## Cd$_{3}$Hg$_{2}$Se$_{5}$ [#160]
DFT (PBEsol) results
remark: without LO-TO splitting
ω$_{max}$(Γ): 188 cm-1

## Sr$_{2}$SCl$_{2}$ [#166]
vdW-DF-cx results
remark: without LO-TO splitting
ω$_{max}$(Γ): 239 cm-1

## Cu$_{2}$CdSnSeTe$_{3}$ [#8], uniaxial ε_[010] = +3%, ε$_{⊥}$ = 0
r2SCAN meta-GGA results
remark: without LO-TO splitting
ω$_{max}$(Γ): 197 cm-1

## CsYHgBr$_{6}$ [#149], 2 GPa
DFT (PBEsol) results
remark: without LO-TO splitting
ω$_{max}$(Γ): 210 cm-1